DFT results

1. Co1 Ni2 Ru1 Si8 (space group R3m), at p = 6 GPa: DFT-PBEsol cell length a 3.763 Å, length of lattice vector c 37.73 Å, density 5.407 g cm⁻³, mean NN distance 2.288 Å, shortest Ru nearest-neighbour distance 2.354 Å, longest center-to-vertex distance in the Ru coordination polyhedron 2.480 Å
2. Hf2 O8 Si1 W1 (space group P2): DFT-PBE near-Fermi-level density of states (DOS, window half-width ≈ 0.4 eV) 0.423 states/eV per atom
3. Hg1 S2 Zn1 (space group Cm), +0.8% isotropic strain within the (001) plane: DFT-PBEsol m_h* (harmonic average over directions) 0.161 m_0
4. Li1 Mg2 (space group P6_3/mmc), uniaxially strained by -2% along [0001]: DFT-r2SCAN (remark: doubtful) near-Fermi-level density of states (DOS, window half-width ≈ 0.2 eV) 0.362 states/eV per atom
5. BiAsSe2Te, sheet, -2% biaxial strain in its plane: DFT (LDA) (remark: doubtful) E_vac − E_VBM 5.96 eV
6. Si1 Sn1 (space group Pmma), under biaxial strain of -2.4% in the (001) plane, other dimensions fixed: DFT-PBEsol calculated bandgap 0.00 eV
7. Mg1 S2 Sn1 (space group P4mm): rev-vdW-DF2 calculated min. direct gap 1.186 eV
8. Co1 Mg1 O2 (space group Cm): DFT-PBE (remark: not the ground state) density 3.968 g cm⁻³, mean NN distance 1.976 Å, cell length a 10.37 Å, lattice parameter b 6.551 Å, length of lattice vector c 7.680 Å, cell angle beta (conventional cell) 132.3 °
9. B1 Ni4 Y1 (space group P6/mmm), uniaxially strained by +3% along [11-20]: DFT-PBEsol mean atomic volume 12.1 Å³ per atom
10. CrVO4-III, uniaxially strained by -1.5% along [001]: PW91 net spin moment 0.50 μB per atom
11. Al2 N4 Sc1 Y1 (space group Pm): MACE-MPA-0 (machine-learned potential) frequency of the lowest Γ-point optical mode (negative values denote imaginary frequencies) 127.7 cm^-1
12. Ba3 O9 Pb1 Sn1 Zr1 (space group Amm2): SevenNet-l3i5 (machine-learned potential) (remark: without LO-TO splitting) highest phonon wavenumber at q = 0 (without LO–TO splitting) 699 cm^-1